Task: estimate the HSE06 on r2SCAN+rVV10 geometries result for a free-standing rock-salt (Fm-3m) GaN(110) slab with 7 cation layers (nothing adsorbed on either face) (remark: not checked against measurements).
Answer: energy of the crystal that it was cut from relative to the bulk wurtzite (P63mc) phase 967.8 meV per cation

Task: estimate the PBEsol on r2SCAN+rVV10 geometries result for a free-standing rock-salt (Fm-3m) ZnO(110) slab with 7 cation layers (nothing adsorbed on either face) (remark: not checked against measurements).
Answer: energy of the crystal that it was cut from relative to the bulk wurtzite (P63mc) phase 226.5 meV per cation